DFT results

Crystal	Case	Method	Remark	Result
clean m-WO<sub>3</sub>(001)	surface O atom (bonded to 2 W; 2.2 Å below the surface's top heavy atom; one of 8 alike)	r2SCAN ΔSCF on r2SCAN+rVV10 geometries	its lab check passed, but had no case like this	O 1s core ionization energy (vacuum-level reference, calibrated using one measured peak) 537.04 eV; E<sub>B</sub>(O 1s) − E<sub>B</sub>(substrate O 1s) 0.10 eV; initial-state contribution to the O 1s core-level shift relative to the substrate peak -0.10 eV; final-state component of the O 1s CLS (referenced to the substrate line) 0.20 eV
bare Ru(0001) slab	O atom (in C4O4W; bonded to C; one of 2 alike) of the adsorbed product of the step W(CO)5* → W(CO)4* + CO* (earlier: W(CO)6 dissociates at its bond to CO), coverage 0.99 per nm²	RPBE ΔSCF on r2SCAN+rVV10 geometries	its lab check passed, but had no case like this; the product may have lower forms; a charge-transfer final state, so the main line may lie higher	O 1s core-level binding energy relative to E<sub>F</sub> (calibrated against one experimental peak) 532.13 eV
(101) face of alpha-cristobalite SiO<sub>2</sub> carrying 4.9 hydroxyls per square nanometre as single silanols	O atom (in C2H6InO3; bonded to 2 O) of the adsorbed product of the step O-InMe2* + O3 → O-InMe(OOOMe)* (earlier: InMe3 binds at O-H and loses Me as CH4), coverage 0.61 per nm²	r2SCAN ΔSCF on r2SCAN+rVV10 geometries	its lab check passed, but had no case like this; the product may have lower forms	BE(O 1s) relative to E<sub>vac</sub> of the surface prior to adsorption (single-line experimental calibration) 540.45 eV; E<sub>B</sub>(O 1s) − E<sub>B</sub>(substrate O 1s) 2.47 eV; initial-state contribution to the O 1s core-level shift relative to the substrate peak 2.83 eV; final-state component of the O 1s CLS (referenced to the substrate line) -0.36 eV
NiSi(010) (clean surface, Pnma indexing, b = shortest axis)	O atom (bonded to C and Si, and to Si of the surface) of intact adsorbed SiMe3(OMe), coverage 0.89 per nm²	r2SCAN ΔSCF on r2SCAN+rVV10 geometries	its lab check passed, but had no case like this; the thin slab distorts; the surface is metastable, as it has a lower form	O 1s core-level binding energy relative to E<sub>F</sub> (calibrated against one experimental peak) 533.86 eV
surface-hydroxylated (0001) α-Al<sub>2</sub>O<sub>3</sub> (areal density of bridging OH = 15.3 nm⁻²)	surface O atom (bonded to H and 2 Al, and to Zn of the adsorbate; donating 2 H bonds to O; level with the adsorbate-free surface's top heavy atom; one of 2 alike) beside the adsorbed product of the step O-H* + ZnEt2 → O-ZnEt* + C2H6, coverage 0.73 per nm²	r2SCAN ΔSCF on r2SCAN+rVV10 geometries	its lab check passed, but had no case like this; the product may have lower forms	BE(O 1s) relative to E<sub>vac</sub> of the surface prior to adsorption (single-line experimental calibration) 535.44 eV; E<sub>B</sub>(O 1s) − E<sub>B</sub>(substrate O 1s) 1.20 eV; initial-state contribution to the O 1s core-level shift relative to the substrate peak 0.65 eV; final-state component of the O 1s CLS (referenced to the substrate line) 0.55 eV
bare monoclinic HfO2(001)	surface O atom (bonded to 2 Hf, and to Mo of the adsorbate; 0.1 Å above the adsorbate-free surface's top heavy atom) beside intact adsorbed MoO2Cl2, coverage 0.95 per nm²	HSE06 ΔSCF on r2SCAN+rVV10 geometries	its lab check passed, but had no case like this; the surface is metastable, as it has a lower form; partly dissociated, with a bond stretched by over 18%; at best metastable, as a reacted form is lower; a bond of the surface opens	BE(O 1s) relative to E<sub>vac</sub> of the surface prior to adsorption (single-line experimental calibration) 535.91 eV; E<sub>B</sub>(O 1s) − E<sub>B</sub>(substrate O 1s) -0.13 eV
TiN(001)/a-Al<sub>2</sub>O<sub>3</sub>/TiN(001) stack with 5.2 extra O atoms per nm²	O atom (bonded to 2 Al at 1.73 to 1.75 Å with an angle of 145°; 4.1 Å into the amorphous Al2O3 from the electrode's outer plane) in a stack	PBEsol ΔSCF on r2SCAN geometries	atoms' shifts narrowly missed their lab check; one small model of the interface; the stack has a lower, rebuilt form; the oxide's binding energies are probably too high	O 1s core-level binding energy referenced to E<sub>F</sub> and calibrated against one experimental peak 529.78 eV
hydroxylated (0001) surface of wurtzite ZnO with 5.6 bridging OH groups per nm²	O atom (bonded to Mo) of intact adsorbed MoO2Cl2, coverage 0.92 per nm²	r2SCAN ΔSCF on r2SCAN+rVV10 geometries	its lab check passed, but had no case like this; the slab has an unscreened polarization field; partly dissociated, with a bond stretched by over 18%; the slab's own field lowers the top's lines by roughly 0.2 eV against the substrate's; a bond of the surface opens; less sure, as electrons probably drifted into a level that the hole pulls down	BE(O 1s) relative to E<sub>vac</sub> of the surface prior to adsorption (single-line experimental calibration) 534.24 eV; E<sub>B</sub>(O 1s) − E<sub>B</sub>(substrate O 1s) 0.97 eV
orthorhombic Hf<sub>0.5</sub>Zr<sub>0.5</sub>O<sub>2</sub> slab between the (111) surfaces of two TiN electrodes	O atom (bonded to 3 Ti at 1.99 to 2.13 Å and 1 Zr at 2.03 Å; 1.1 Å outside the electrode's outer plane that the polarization points towards) in a stack	PBEsol ΔSCF on r2SCAN geometries	atoms' shifts narrowly missed their lab check; one small model of the interface; the stack's own moments are left out; the oxide's binding energies are probably too high	O 1s core-level binding energy referenced to E<sub>F</sub> and calibrated against one experimental peak 531.20 eV
non-crystalline HfO<sub>2</sub> confined between the (001) faces of two TaN electrodes	mean line of the regular O atoms 3 to 5.5 Å from the metal in the amorphous HfO2 in a stack	LAK ΔSCF on r2SCAN geometries	one small model of the interface; the oxide's binding energies are probably too high	O 1s core-level binding energy referenced to E<sub>F</sub> and calibrated against one experimental peak 531.47 eV
O-terminated TiN(111) (1 ML of O on the sites of the next N layer, with H on one third of the O atoms)	surface O atom (bonded to 3 Ti, and to Mo of the adsorbate; level with the adsorbate-free surface's top heavy atom) beside the adsorbed product of the step O-H* + MoO2Cl2 → O-MoO2Cl* + HCl, coverage 1.08 per nm²	r2SCAN ΔSCF on r2SCAN+rVV10 geometries	its lab check passed, but had no case like this; an idealized termination; the product may have lower forms	O 1s core-level binding energy relative to E<sub>F</sub> (calibrated against one experimental peak) 531.74 eV
bixbyite-phase In<sub>2</sub>O<sub>3</sub> (111) surface after fluorination (3.4 × 10¹⁴ bridging F atoms/cm²)	surface O atom (bonded to 3 In; 0.6 Å below the surface's top heavy atom; one of 9 alike)	r2SCAN ΔSCF on r2SCAN+rVV10 geometries	its lab check passed, but had no case like this	O 1s core ionization energy (vacuum-level reference, calibrated using one measured peak) 535.25 eV; E<sub>B</sub>(O 1s) − E<sub>B</sub>(substrate O 1s) -0.14 eV; initial-state contribution to the O 1s core-level shift relative to the substrate peak -0.17 eV; final-state component of the O 1s CLS (referenced to the substrate line) 0.03 eV
monoclinic ZrO<sub>2</sub>(-111) hydroxylated to 4.5 bridged OH groups/nm²	surface O atom (bonded to 3 Zr, and to Zr of the adsorbate; 0.9 Å below the adsorbate-free surface's top heavy atom) beside the adsorbed product of the step O-H* + Zr(NEtMe)4 → O-Zr(NEtMe)3* + HNEtMe, coverage 0.75 per nm²	PBEsol ΔSCF on r2SCAN+rVV10 geometries	its lab check passed, but had no case like this; the product may have lower forms	BE(O 1s) relative to E<sub>vac</sub> of the surface prior to adsorption (single-line experimental calibration) 534.66 eV; E<sub>B</sub>(O 1s) − E<sub>B</sub>(substrate O 1s) -0.17 eV
amorphous Al2O3 between TaN(001) electrodes with 4.8 more O per nm²	O atom (bonded to 2 Al at 1.74 to 1.79 Å and 1 Ta at 2.09 Å; 1.9 Å into the amorphous Al2O3 from the electrode's outer plane) in a stack	LAK ΔSCF on r2SCAN geometries	atoms' shifts narrowly missed their lab check; one small model of the interface; the stack has a lower, rebuilt form; the oxide's binding energies are probably too high	O 1s core-level binding energy referenced to E<sub>F</sub> and calibrated against one experimental peak 531.72 eV
Si(111), with one H on each top Si atom	O atom (in Cl2HMoO2; bonded to Mo) of reacted MoO2Cl2 (split into Cl2MoO (on H and Si) and O (on Si)), coverage 0.87 per nm²	PBEsol ΔSCF on r2SCAN+rVV10 geometries	its lab check passed, but had no case like this; other products may be lower; less sure, as electrons probably drifted into a level that the hole pulls down	BE(O 1s) relative to E<sub>vac</sub> of the surface prior to adsorption (single-line experimental calibration) 535.82 eV
gaseous dicobalt octacarbonyl (Co2(CO)8)	O atom (bonded to C; O-C 1.14 Å; one of 6 alike), isolated molecule	PBEsol ΔSCF on r2SCAN+rVV10 geometries	-	O 1s core ionization energy (vacuum-level reference, calibrated using one measured peak) 540.14 eV; O 1s chemical shift referenced to the oxygen atom bonded to 2 H in the free H<sub>2</sub>O molecule 0.24 eV
amorphous InGaZnO<sub>4</sub> surface with OH at an areal density of 6.9 nm⁻²	O atom (bonded to O and Ga of the surface) of adsorbed atomic O, coverage 0.86 per nm²	HSE06 ΔSCF on r2SCAN+rVV10 geometries	its lab check passed, but had no case like this; one small patch, and a learned potential made the glass; the surface is metastable, as it has a lower form; a bond of the surface opens; less sure, as electrons probably drifted into a level that the hole pulls down	BE(O 1s) relative to E<sub>vac</sub> of the surface prior to adsorption (single-line experimental calibration) 536.46 eV; E<sub>B</sub>(O 1s) − E<sub>B</sub>(substrate O 1s) 1.93 eV
gaseous dicarbonyl(cyclopentadienyl)cobalt (CoCp(CO)2)	O atom (bonded to C; one of 2 alike), isolated molecule	RPBE ΔSCF on r2SCAN+rVV10 geometries	-	O 1s core ionization energy (vacuum-level reference, calibrated using one measured peak) 538.86 eV; O 1s chemical shift referenced to the oxygen atom bonded to 2 H in the free H<sub>2</sub>O molecule -1.04 eV
bare Ir(111) slab	O atom (in O3Ru; bonded to Ru, and to Ir of the surface; one of 2 alike) of reacted RuO4 (split into O3Ru (on Ir) and O (on Ir)), coverage 0.98 per nm²	PBEsol ΔSCF on r2SCAN+rVV10 geometries	its lab check passed, but had no case like this; other products may be lower	O 1s core-level binding energy relative to E<sub>F</sub> (calibrated against one experimental peak) 530.00 eV
clean rutile TiO<sub>2</sub>(110) surface	surface O atom (bonded to 3 Ti; 2.5 Å below the surface's top heavy atom; one of 6 alike)	PBEsol ΔSCF on r2SCAN+rVV10 geometries	-	O 1s core ionization energy (vacuum-level reference, calibrated using one measured peak) 535.52 eV; E<sub>B</sub>(O 1s) − E<sub>B</sub>(substrate O 1s) -0.60 eV
bare Cu2O(111)	surface O atom (bonded to 3 Cu; level with the surface's top heavy atom; one of 4 alike)	HSE06 ΔSCF on r2SCAN+rVV10 geometries	its lab check passed, but had no case like this; another termination may be more stable; the surface is metastable, as it has a lower form	O 1s core ionization energy (vacuum-level reference, calibrated using one measured peak) 534.98 eV; E<sub>B</sub>(O 1s) − E<sub>B</sub>(substrate O 1s) -0.69 eV
clean Y<sub>2</sub>O<sub>3</sub>(111) (bixbyite, space group Ia-3)	surface O atom (bonded to 3 Y, and to Mo of the adsorbate; 0.1 Å below the adsorbate-free surface's top heavy atom; one of 2 alike) beside reacted MoO2Cl2 (split into ClMoO2 (on O and Y) and Cl (on Y)), coverage 0.52 per nm²	r2SCAN ΔSCF on r2SCAN+rVV10 geometries	its lab check passed, but had no case like this; other products may be lower	BE(O 1s) relative to E<sub>vac</sub> of the surface prior to adsorption (single-line experimental calibration) 534.58 eV; E<sub>B</sub>(O 1s) − E<sub>B</sub>(substrate O 1s) 0.77 eV; initial-state contribution to the O 1s core-level shift relative to the substrate peak 0.84 eV; final-state component of the O 1s CLS (referenced to the substrate line) -0.07 eV
TiN(001)/m-HfO<sub>2</sub>(010)/TiN(001) (+3.7 O/nm²)	added O atom (bonded to 5 Ti at 2.05 to 2.29 Å; 2.3 Å into the electrode from the electrode's outer plane) at interstitial O (2.3 Å into the electrode from the electrode's outer plane) in a stack	PBEsol ΔSCF on r2SCAN geometries	atoms' shifts narrowly missed their lab check; one small model of the interface; includes a wider rearrangement of the stack; atoms move off their sites	O 1s core-level binding energy referenced to E<sub>F</sub> and calibrated against one experimental peak 530.75 eV
SiO<sub>2</sub>/Si(001) stack (structure 3)	mean line of the regular O atoms inside the amorphous SiO2 in a stack	PBEsol ΔSCF on HSE06 geometries	one small model of the interface	O 1s binding energy relative to the Si valence band maximum, calibrated to one experimental peak 532.79 eV
bare Rh(111)	O atom (bonded to 3 Rh of the surface) of reacted N2O (split into N2 (on Rh) and O (on Rh)), coverage 1.01 per nm²	RPBE ΔSCF on r2SCAN+rVV10 geometries	other products may be lower	O 1s core-level binding energy relative to E<sub>F</sub> (calibrated against one experimental peak) 529.92 eV
distorted cubic TaN(100) without adsorbates	O atom (bonded to Ta of the surface) of reacted O3 (split into 3 × O (on Ta)), coverage 0.65 per nm²	RPBE ΔSCF on r2SCAN+rVV10 geometries	its lab check passed, but had no case like this; the thin slab distorts; the surface is metastable, as it has a lower form; the slab is probably too thin, so it may be 0.4 eV off; other products may be lower	O 1s core-level binding energy relative to E<sub>F</sub> (calibrated against one experimental peak) 529.90 eV
monoclinic ZrO2(010) between TiN(001) electrodes with 5.5 more O per nm²	O atom (bonded to 2 Ti at 1.99 to 2.14 Å and 2 Zr at 2.17 to 2.23 Å; 1.8 Å into the monoclinic ZrO2(010) from the electrode's outer plane) in a stack	r2SCAN ΔSCF	atoms' shifts narrowly missed their lab check; one small model of the interface; the oxide's binding energies are probably too high	O 1s core-level binding energy referenced to E<sub>F</sub> and calibrated against one experimental peak 530.21 eV
bare Cu(111) slab	O atom (in ClMoO2; bonded to Mo, and to Cu of the surface; one of 2 alike) of the adsorbed product of the step MoO2Cl2 → MoO2Cl* + Cl*, coverage 1.14 per nm²	PBEsol ΔSCF on r2SCAN+rVV10 geometries	its lab check passed, but had no case like this; the product may have lower forms	O 1s core-level binding energy relative to E<sub>F</sub> (calibrated against one experimental peak) 530.25 eV